Task: estimate the RPBE on r2SCAN+rVV10 geometries result for h-BN monolayer, free-standing, with a 21.8° tilt grain boundary of 5- and 7-membered rings with like-atom N-N bonds, and one Y atom (remark: not checked against measurements; a trap on the path costs more to leave; from below, a trap on the path costs more to leave; the highest hop lies on one face, not in the crossing).
Answer: out-of-plane diffusion barrier across the sheet from the top side, from the landing site 0.50 eV and Ea for penetration of the sheet from below, from the landing site 0.94 eV

Q: What does optB88-vdW//rev-vdW-DF2 give for the reaction RhCp(CO)2* + H* → Rh(CO)2* + CpH* on Rh(211) precovered with 11.2 H per nm² (1.78 nm² cell) (remark: the same calculation in rev-vdW-DF2 missed its lab check on clean surfaces' barriers; an adsorbate's ring lies on the surface, and has nearly left its metal; the barrier may be too low, as DFT didn't follow the whole path; DFT didn't follow the whole path)?
A: The barrier height from the separately adsorbed reactants is 0.79 eV.

Q: What does LAK on r2SCAN geometries give for an O atom (bonded to 3 In and 1 Ga; 3.66 Å from the defect) (the higher in coupling of 2 such) at an O vacancy (charge +2; the missing O was bonded to 4 In; nearest metals In at 2.2 Å, In at 2.6 Å, In at 2.7 Å, In at 3.1 Å and In at 3.6 Å) in amorphous InGaZnO_x (In/Ga/Zn molar ratio 3/1/1) (remark: such values missed their lab check; a learned potential made the glass)?
A: The electric quadrupole coupling constant C_Q of the O-17 nucleus is 2.21 MHz.

Q: What does LAK on r2SCAN geometries give for a Ga atom (bonded to 4 O; 3.95 Å from the defect) at an O vacancy holding one H (charge +1; as H on metal; the missing O was bonded to 2 Ga and 1 Zn; nearest metals Ga at 1.7 Å, Ga at 2.2 Å, Zn at 2.7 Å, Ga at 2.9 Å and Ga at 3.5 Å) in amorphous InGaZnO_x (In/Ga/Zn molar ratio 1/4/1) (remark: such values missed their lab check; a learned potential made the glass)?
A: The C_Q (e²qQ/h) of ⁷¹Ga is 13.4 MHz.